When Fe$_2$PtPd [P4/mmm, tetragonal] is calculated with vdW-DF, the density of states within about 0.2 eV of the Fermi energy is 0.688 states/eV per atom, the ⟨v$_F$⟩ is 4.305 10⁵ m/s, the spin polarisation of the electronic states near the Fermi level is -54.40 % and the highest spin moment of any atom is 2.932 Bohr magnetons.

We ran PBEsol on Zr3Au [P4/mmm] (on the lattice of Nb3Au) and found that its density of states within about 0.2 eV of the Fermi energy is 1.102 states/eV per atom and its ⟨v$_F$⟩ is 3.491 10⁵ m/s.

When Tl$_4$SbBi$_3$ [P$\bar{4}$3m, cubic] (on the lattice of In4SbBi3) is calculated with WC, the density of states within about 0.2 eV of the Fermi energy is 0.172 states/eV per atom.

We ran LDA (VWN) on Fe3Al2Ge [P-3m1] (on the lattice of Fe3Al2Si) and found that its density of states within about 0.2 eV of the Fermi energy is 0.959 states/eV per atom, its spin polarisation of the electronic states near the Fermi level is -21.72 % and its highest spin moment of any atom is 0.244 Bohr magnetons.

When ScHfAu$_2$ [I4/mmm, tetragonal] (on the lattice of ScHfIr2) is calculated with LAK, the density of states within about 0.2 eV of the Fermi energy is 0.799 states/eV per atom and the ⟨v$_F$⟩ is 5.102 10⁵ m/s.

We ran r2SCAN on CuNi4Al5 [P4/mmm] and found that its density of states within about 0.2 eV of the Fermi energy is 0.369 states/eV per atom.

We ran rVV10 on In4BiSb3 [I4mm] and found that its density of states within about 0.2 eV of the Fermi energy is 0.329 states/eV per atom.

We ran HSE06 on In$_2$Al$_2$N$_3$P [Pmm2, orthorhombic] and found that its density of states within about 0.2 eV of the Fermi energy is 0.039 states/eV per atom.

When Cu2In2Sn [P-3m1] is calculated with GAM (remark: doubtful: it relaxed to a cell whose proportions differ from the given one's by over 8%), the density of states within about 0.2 eV of the Fermi energy is 0.357 states/eV per atom.

We ran LDA on Ta$_8$Al [I4/mmm, tetragonal] (+0.5% biaxial strain in the (001) plane) and found that its density of states within about 0.2 eV of the Fermi energy is 1.079 states/eV per atom.

When CaMn$_2$As$_2$ [P$\bar{3}$m1, trigonal] (+1% biaxial strain in the (0001) plane) is calculated with r2SCAN (remark: not the ground state), the density of states within about 0.2 eV of the Fermi energy is 0.260 states/eV per atom, the spin polarisation of the electronic states near the Fermi level is -54.47 %, the highest spin moment of any atom is 4.477 Bohr magnetons, the energy difference ΔE with respect to the unstrained lattice is 1.556 meV/atom and the mean in-plane stress σ$_∥$ (positive = tensile) is 1.235 GPa.

When Tl$_2$WCl$_6$ [Fm$\bar{3}$m, cubic] is calculated with LDA, the density of states within about 0.2 eV of the Fermi energy is 1.125 states/eV per atom.